Al6Ir5 (space group Immm) / DFT-r2SCAN / ρλ figure of merit along the worst transport axis 30.3 ×10⁻¹⁶ Ω m²
Re5Er12C15 (space group P-62m) / DFT-r2SCAN (remark: 4f levels left out) / N(E_F) including spin-orbit coupling 0.22 per eV per atom
YGdLi2F8 (space group I-4) / r2SCAN shifted to the HSE06 gap / photon energy at which the direct absorption coefficient reaches 1 μm⁻¹ 10.18 eV / computed absorption onset relative to the band gap 0.04 eV / photon energy at which the direct absorption coefficient reaches 10 μm⁻¹ 11.72 eV / coefficient of direct absorption for 589 nm light 0.00 per μm / theoretical maximum power conversion efficiency of a 0.5 μm thick solar cell from direct absorption 0.0 %
VPuNaCl6 (space group P-31c) / r2SCAN+U+rVV10 / m(V) 2.48 Bohr magnetons
ordered Hf0.25Zr0.75Al2 (space group R3m) / DFT-r2SCAN / 5d-projected electron count per Hf site in the occupied bands 3.1 / hafnium 5d band centre (filled states only, Fermi level at zero) -1.93 eV / 4d-projected electron count per Zr site in the occupied bands 3.2 / zirconium 4d band centre (filled states only, Fermi level at zero) -1.79 eV / 3p-projected electron count per Al site in the occupied bands 2.3 / aluminum 3p band centre (filled states only, Fermi level at zero) -3.86 eV
CoHfSi3 (space group Cmmm) / DFT-r2SCAN / 44 component of the elastic stiffness tensor in Voigt notation 90.1 GPa / 55 component of the elastic stiffness tensor in Voigt notation 90.5 GPa / 66 component of the elastic stiffness tensor in Voigt notation 106 GPa
Cr3C2 (space group R-3c) / DFT-r2SCAN / 3d-projected local density of states at the Fermi level per eV per chromium atom 0.87 / 2p-projected local density of states at the Fermi level per eV per carbon atom 0.084
RbGeB3O7 (space group Pna2_1) / DFT-HSE06 / computed minimum direct band gap 6.70 eV / computed band gap including spin-orbit coupling 6.70 eV
TiLiRb2F6 (space group Immm) / r2SCAN+U / distance between the nearest titanium and fluorine atoms 1.98 Å / distance between the nearest lithium and fluorine atoms 2.12 Å / distance between the nearest rubidium and fluorine atoms 2.89 Å
AlAgLi2 (space group F-43m) / DFT-r2SCAN / color coordinate L* 96 / a* value -6 / CIELAB b* (+ yellow, − blue) 19 / CIELAB chroma C* 20
Bi2MgAlO6 (space group P21/c) / DFT-r2SCAN / net magnetic moment μ 0.06 μB/atom
BaLi4B2N4 (space group P-1) / DFT-r2SCAN / effective mass of electrons 1.20 m_0
C10H4CuN5O2 (space group P-1) / r2SCAN+rVV10 / energy above the ground-state hull 298 meV per atom / E_coh per atom 5.49 eV atom⁻¹ / mass per unit volume 1.91 g/cm³
CrMgCsF6 (space group P312) / r2SCAN+U / energy above the ground-state hull 17 meV per atom / mass per unit volume 3.44 g/cm³
Na2Fe(SO4)2·4H2O (space group P2_1/c) / r2SCAN+U / 3d-projected electron count per Fe site in the occupied bands 6.2 / mean energy of the filled iron 3d states measured from the valence band edge -3.04 eV / 1s-projected electron count per H site in the occupied bands 0.4 / mean energy of the filled hydrogen 1s states measured from the valence band edge -8.68 eV / 3p-projected electron count per S site in the occupied bands 1.2 / mean energy of the filled sulfur 3p states measured from the valence band edge -7.60 eV
C15 Be2Ta / DFT-r2SCAN / 5d-projected local density of states at the Fermi level per eV per tantalum atom 0.80
NbB3 (space group C2/c) / DFT-r2SCAN / average Bader volume of Nb 11.5 Å3 / average Bader volume of B 7.7 Å3
Mn2VO4 (space group Cm) / r2SCAN+U / valence band effective density of states N_v at room temperature 1.3e+20 per cm³ / energy separation to the next valence band of the same spin 0.04 eV / energy separation between the spin-up and spin-down valence-band maxima 0.36 eV
Y2CoGe6 (space group Amm2) / DFT-r2SCAN / 4p-projected electron count per Ge site in the occupied bands 2.7 / germanium 4p band centre (filled states only, Fermi level at zero) -3.16 eV
(CH3NH3)2NaRuCl6 (space group C2/m) / r2SCAN+rVV10 / E_f -0.68 eV atom⁻¹
Ir3Co (space group P4/mmm) / DFT-r2SCAN / σ_abs/V for a small spherical nanoparticle in water at λ = 400–700 nm 7.8 μm²/μm³ / σ_abs/V for a small spherical nanoparticle in water at λ = 700–1350 nm 2.0 μm²/μm³
Ag2ScSn3Te6 (space group C2/m) / r2SCAN+rVV10 / 5p-projected electron count per Sn site in the occupied bands 2.0 / 5s-projected electron count per Te site in the occupied bands 1.8 / tellurium 5s band centre (filled states only, Fermi level at zero) -11.40 eV / 5p-projected electron count per Te site in the occupied bands 4.5 / tellurium 5p band centre (filled states only, Fermi level at zero) -2.87 eV
ZnK3F5 (space group I4/mcm) / DFT-r2SCAN / electron density-of-states effective mass 0.63 m_0 / CB effective density of states at room temperature 1.2e+19 per cm³ / energy separation between the two lowest conduction bands 1.85 eV / m_h* 7.1 m_0 / m_h* (DOS) 23 m_0 / valence band effective density of states N_v at room temperature 2.8e+21 per cm³
CsGaHP3O10 (space group P2/c) / DFT-r2SCAN / 5p-projected electron count per Cs site in the occupied bands 6.0 / mean energy of the filled cesium 5p states measured from the valence band edge -5.48 eV / 4s-projected electron count per Ga site in the occupied bands 0.5 / mean energy of the filled gallium 4s states measured from the valence band edge -7.37 eV / 4p-projected electron count per Ga site in the occupied bands 0.8 / mean energy of the filled gallium 4p states measured from the valence band edge -5.23 eV
Pd12CrY3 (space group P4/mmm) / DFT-r2SCAN / average Bader volume of Y 13.1 Å3 / average Bader volume of Cr 11.2 Å3 / average Bader volume of Pd 17.9 Å3
C3H5NO2SZn (space group P2_12_12_1) / r2SCAN+rVV10 / shear elastic modulus 16.2 GPa / Young's modulus (Y) 39.8 GPa / negative ratio of transverse to axial strain 0.23 / mass per unit volume 2.53 g/cm³ / inverse volume compressibility 23.9 GPa / universal elastic anisotropy index 0.39
Cu2CoSc3 (space group Cmmm) / DFT-r2SCAN / Cu quadrupolar coupling constant C_Q (absolute value) 3.32 MHz / highest nuclear quadrupole resonance frequency of copper 1.75 MHz
Mg2Cs3Br7 (space group I4/mmm) / r2SCAN+rVV10 / electron density-of-states effective mass 0.45 m_0 / CB effective density of states at room temperature 7.5e+18 per cm³ / energy separation between the two lowest conduction bands 0.88 eV / m_h* 4.5 m_0 / m_h* (DOS) 11 m_0 / valence band effective density of states N_v at room temperature 9.5e+20 per cm³
AuPdCo (space group P4/nmm) / DFT-r2SCAN / Co–Co nearest-neighbor distance 2.38 Å / distance between the nearest cobalt and palladium atoms 2.61 Å / distance between the nearest palladium and gold atoms 2.84 Å
Ti5HfC3 (space group C2/m) / DFT-r2SCAN / ρλ figure of merit along the worst transport axis 18.8 ×10⁻¹⁶ Ω m²
Sn2Fe3Ge (space group P6/mmm) / DFT-r2SCAN / N(E_F) including spin-orbit coupling 0.44 per eV per atom
NbTiO4 (space group I4_1md) / r2SCAN+U / basal-plane hole effective mass 3.1 m_0